Computed values

YScCu$_2$ [P4/mmm, #123]; DFT (PBEsol) (remark: without LO-TO splitting); highest Γ-point phonon frequency 219 1/cm
In$_3$GaP$_2$Sb$_2$ [Pmm2, #25]; vdW-DF-C09 (remark: without LO-TO splitting); highest Γ-point phonon frequency 301 1/cm
In4Bi [P-3m1]; MACE-MPA-0 (machine-learned potential) (remark: without LO-TO splitting); highest Γ-point phonon frequency 89 1/cm
BaPdBiO$_6$ [P312, #149]; r2SCAN meta-GGA (remark: without LO-TO splitting); highest Γ-point phonon frequency 599 1/cm